Formula & Method & Remark & d(Nb–Cl) at the transition state for the bond being cleaved [angstrom] & TS Cl···Si distance (bond formation) [angstrom] & Modulus of the imaginary harmonic frequency of the transition structure on a rigid slab [cm-1] & Bader charge on the adsorbate in the transition state (net) [e] & Zero-point energy correction to the forward activation energy [eV] \\
\hline
step in which adsorbed Nb(CH3)3Cl2 and adsorbed SiH3 react to give adsorbed Nb(CH3)3Cl and adsorbed SiH3Cl on Si-terminated NbSi2(10-12) & rev-vdW-DF2 & the barrier may be too low, as DFT didn't follow the whole path & 4.49 & 2.49 & 64 & -1.35 & -0.05 \\